Computed values

C12H8N2Te4 [#2], at 0.5 GPa
functional: MS1
calculated band gap: 0.0 eV

C8H2F4O4 [#12], at 4.5 GPa
functional: HSE06+D3
calculated band gap: 5.2 eV

L12 HfPt3 [Pm-3m]
functional: HSE12s
calculated band gap: 0.0 eV

Co2Cu3NiAl6 [#6]
functional: WC
calculated band gap: 0.0 eV

Sc3AlN4 [P21/m]
functional: DFT (LDA)
calculated band gap: 0.2 eV

Co3Ni [P63/mmc], -2.4% uniaxial strain along [1-100], other dimensions held
functional: PBEsol+DMFT
calculated band gap: 0.0 eV

SrCaMgIn7 [P-4m2]
functional: BEEF-vdW
calculated band gap: 0.0 eV

AgCuHgSnS4 [#82]
functional: BEEF-vdW
calculated band gap: 0.0 eV

C14H14N4O6 [#2], -2.4% uniaxial strain along [010]
functional: HSE06+D3
calculated band gap: 3.6 eV

Mg2LiCd3Cu2 [#21]
functional: MS-B86bl
calculated band gap: 0.0 eV

ScGaB2O6 [#148], on the lattice of LuScB2O6
functional: DFT (r2SCAN)
calculated band gap: 4.2 eV

Ir6CdAl5 [#65]
functional: hybrid DFT (HSE06)
calculated band gap: 0.0 eV

Bi2Te3-type In2Te3, at 0.5 GPa
functional: PBEsol+D3(BJ)
calculated band gap: 0.0 eV
measured: In2Te3 (F-43m) at ambient pressure: band gap 1.2 eV

InFeGaF6 [C2], spins 90° spiral
functional: WC
calculated band gap: 0.2 eV

Cs3AuGe4 [#59], +2.4% biaxial strain in the (001) plane
functional: HSE06@PBE
calculated band gap: 1.3 eV

Nb2C [#164], +2.25% biaxial strain in the (10-10) plane
functional: hybrid DFT (HSE06)
calculated band gap: 0.0 eV
measured: unstrained NbC0.5 (alloy, orthorhombic): band gap 0 eV (a metal, no gap)